wz-Al$_{0.75}$Sc$_{0.25}$N with a cation-site La concentration of 12.5%, stress-free, one quasi-random Al30Sc12La6N48 cell, single domain / LDA (remark: the same calculation in r2SCAN+rVV10 missed its lab check) / piezoelectric modulus d$_{33}$: 23.3 pm/V / piezoelectric modulus d$_{31}$: -9.6 pm/V / piezoelectric modulus d$_{15}$: -6.9 pm/V / piezoelectric strain coefficient d33,f of a laterally clamped film, along c: 12.04 pm/V
one adsorbed In atom on the bare (110) surface of InP / r2SCAN+rVV10 / shortest distance to an P atom at the most stable adsorption site: 2.98 Å / elevation above the unadsorbed surface's outermost atom at the energetically lowest site: 1.36 Å / q$_{Bader}$ at the most stable adsorption site: 0.42 e / adatom local spin magnetic moment, magnitude, by Hirshfeld analysis at the energetically most favourable site: 0.37 μB
clean (0001) facet of Ru, H2 adsorbed on a full inhibitor layer of ethanethiol (bound by EtSH → C2H5S* + ½ H2; 6.3 per nm²), 1.57 nm² cell / transition-state theory on r2SCAN+rVV10 (remark: this method missed its lab check on layers' densities and losses) / log10 of the attempt frequency for molecular desorption in s⁻¹ at 250 °C: 11.3 / log10(k$_{des}$/s⁻¹) for molecular desorption at 150 °C: 11.9 / log10(k$_{des}$/s⁻¹) for molecular desorption at 250 °C: 11.8 / log10(k$_{des}$/s⁻¹) for molecular desorption at 350 °C: 11.7 / log10(k$_{des}$/s⁻¹) for molecular desorption at 450 °C: 11.6
Ru_Hf in free-standing monolayer 1T-HfS$_2$ / HSE06 (remark: a hybrid suits the metal reservoir poorly; not checked against measurements) / formation energy when neutral (from hcp Ru and hcp Hf): 4.97 eV
+2 charged peroxide defect (self-trapped holes) in amorphous InGaZnO$_4$ with a low density of 5.53 g cm⁻³, on atoms within a few Å of an O site at the top of the valence band, originally bonded to Ga at 2.00 Å, Zn at 2.06 Å, In at 2.08 Å, In at 2.16 Å, Fermi level at the conduction band minimum, against the perfect film / HSE06 (relaxed in HSE06) (remark: a learned potential made the glass; not checked against measurements, and a related check on crystals missed; one site in one model; includes a lasting rearrangement of the glass) / formation energy in charge state +2: 3.81 eV
bare, unpassivated NiSi(010) (space group No. 62, Pnma setting, b shortest), surface Si atom (bonded to 4 Ni and Si, and to F of the adsorbate; 0.1 Å above the adsorbate-free surface's top heavy atom) beside reacted CH2F2 (split into CH2F (on Si) and F (on Si)), coverage 0.89 per nm² / r2SCAN+rVV10 (remark: the thin slab distorts; the surface is metastable, as it has a lower form; other products may be lower) / length of the shortest silicon–nickel bond: 2.25 Å / longest Si-Ni bond distance: 2.44 Å / d(Si–Si): 2.48 Å / silicon–fluorine bond distance to the adsorbate: 1.61 Å
the gas-phase reaction AlEtCl2 → AlEtCl + Cl / ωB97M(2)//PBE0-D3(BJ) (remark: not checked against measurements) / ΔH$_{diss}$(298 K) of the bond: 496.2 kJ mol⁻¹
an adatom of O on free-standing monolayer SnSe (puckered) / r2SCAN+rVV10 (remark: the same atoms are lower as another defect; an unsure charge correction; such values missed their lab check) / trap level E$_t$ − E$_v$ (0/-2): 0.80 eV / trap depth E$_c$ − E$_t$ (0/-2): 0.58 eV / (0/-2) charge transition level relative to the vacuum level: -3.85 eV
Mo$_3$Si [Pm$\bar{3}$n, No. 223], off-center Cl on the Mo site / r2SCAN + defect scattering theory (remark: not checked against measurements) / residual resistivity per atomic percent in the dilute limit: 18.5 μΩ cm per at.%
amorphous 3:1:2 indium-gallium-zinc oxide, Ga atom (bonded to 4 O; 3.68 Å from the defect) at interstitial H (charge -1; as H on metal; nearest metals Zn at 1.6 Å, In at 2.1 Å, Zn at 2.6 Å, Zn at 2.7 Å and Zn at 3.1 Å) / HSE06 on r2SCAN geometries (remark: such values missed their lab check; a learned potential made the glass; usually not the lowest form at this charge; the sign means little, as η is near 1) / ⁷¹Ga quadrupolar coupling constant C_Q: -14.2 MHz
hydroxylated ($\bar{1}$11) surface of monoclinic HfO$_2$ with 2.3 terminal OH/nm² and 2.3 bridging OH/nm², band of the Hf-O stretch of OH bonded to Hf (one mode per cell) at the reacting site after the step O-H* + HfI4 → O-HfI3* + HI, 1.3 nm² cell / PBEsol (remark: not checked against measurements; the product may have lower forms; rough, from few k-points) / IR intensity per cell summed over both in-plane directions: 67 km/mol
scission of chemisorbed CNH$_2$ into adsorbed CNH and adsorbed H on CsCl-type RuSi(110) with Ru/Si termination / RPBE//rev-vdW-DF2 (remark: not checked against measurements) / surface reaction energy ΔE, each adsorbate in its own cell: -0.07 eV
the reaction 2 NiCp2(g) + 1/2 Si2Cl6(g) + 7/2 H2(g) → Ni2Si(s) + 4 CpH(g) + 3 HCl(g) / ωB97M(2) with measured sublimation enthalpies and rev-vdW-DF2's formation energy of the solid (remark: the same calculation in ωB97M-V missed its lab check) / ΔH_298K for the reaction: 0.82 eV
neutral P atom interacting with a neutral Kr atom in vacuum, lowest electronic state found, spin-unrestricted / scalar-relativistic r2SCAN / spin-squared expectation value ⟨S²⟩ at 0.2 Å: 0.75 / spin-squared expectation value ⟨S²⟩ at 0.25 Å: 3.75 / spin-squared expectation value ⟨S²⟩ at 0.3 Å: 3.76 / spin-squared expectation value ⟨S²⟩ at 0.35 Å: 3.76 / spin-squared expectation value ⟨S²⟩ at 0.4 Å: 3.76 / spin-squared expectation value ⟨S²⟩ at 0.45 Å: 3.75
ZnO, Ru$_{Zn}$, in its lowest form at each charge / HSE06 (remark: not checked against measurements) / trap level E$_t$ − E$_v$ (+1/0): 2.23 eV / dε(+1/0)/dP, referenced to the VBM: -10 meV/GPa / pressure coefficient of E$_C$ − ε(+1/0): 26 meV/GPa
P42/nmc-phase Hf$_{0.5}$Zr$_{0.5}$O$_2$ (tetragonal), clamped to the polar phase's (001) plane at 0% biaxial strain, in its own lowest orientation, one quasi-random Hf16Zr16O64 cell / PBEsol (remark: not checked against measurements) / calculated bandgap: 4.28 eV
clean (110) facet of W, reaction MoOF4 → MoF4* + O*, 1.13 nm² cell, gas at 10 Pa / transition-state theory on r2SCAN+rVV10 (remark: this method missed its lab check on sticking probabilities; a higher saddle may lie on the way; a structure isn't fully relaxed) / decadic logarithm of the reverse reaction rate constant, k in s⁻¹, at 250 °C: 4.3
the gas-phase dissociation CoI3⁺ (rearranged) → CoI2 + I⁺ / ωB97M-V//ωB97X-D3(BJ) (remark: not checked against measurements; unsure, as CCSD(T) disagrees; includes a large, rough spin-orbit shift) / dissociation energy D_0: 2.48 eV
Bi adatom on Ir(111) / transition-state theory on r2SCAN+rVV10 (remark: this method missed its lab check on barriers) / jump rate per path along the easiest diffusion direction at 25 °C: 4.8e+07 s⁻¹ / jump rate per path along the easiest diffusion direction at 100 °C: 3.9e+08 s⁻¹ / jump rate per path along the easiest diffusion direction at 250 °C: 4.2e+09 s⁻¹ / jump rate per path along the easiest diffusion direction at 400 °C: 1.5e+10 s⁻¹
Si dangling bond with two N and one O back bonds near the Si(001)/Si$_4$O$_5$N$_2$ interface, 1.9 Å into the amorphous Si4O5N2 from interface 1, total charge 0, reaction: Si-H → bare Si + H on a nearby anion / HSE06 (remark: one path at one site in one model; not checked against measurements) / E$_a$ (forward): 3.39 eV / backward barrier: 0.68 eV / reaction energy (negative = exothermic): 2.71 eV
oxygen vacancy in amorphous mixed Ga–Zn oxide, metal ratio Ga:Zn = 5:1, 174-atom sample no. 3, Fermi level at the conduction band minimum, against ½O2 / HISS (remark: a learned potential made the glass; not checked against measurements) / site-minimum formation energy, charge 0: 2.94 eV
SiClI adsorbed on Co/Si-terminated CoSi(100) / rev-vdW-DF2 / total net Bader charge summed over the adsorbate atoms: -0.16 e / adsorbate-induced work function change, one adsorbate per 1.17 nm²: 0.10 eV / highest harmonic wavenumber of the adsorbate: 341 cm⁻¹
amorphous 4:2:3 indium-gallium-zinc oxide, In atom (neighbours O at 2.12, 2.14, 2.19, 2.20, 2.23 and 2.25 Å; nearest metal Zn at 3.17 Å), defect-free, quenched sample 1 / HSE06 ΔSCF on r2SCAN geometries (remark: not checked against measurements; a learned potential made the glass) / E$_B$(In 3d) − ⟨E$_B$(In 3d, defect-free film)⟩: -0.50 eV
initially bare anatase TiO2(101), after adsorbing 3.4 HBr per nm², 1.16 nm² cell / r2SCAN+rVV10 (remark: from a provisional projection) / initial-state average ICOHP of the back bonds to O left unbroken, for surface Ti that gains 1 added Br neighbors: -4.78 eV / final-state average ICOHP of the unbroken back bonds to O of surface Ti atoms having 1 added Br neighbors: -4.01 eV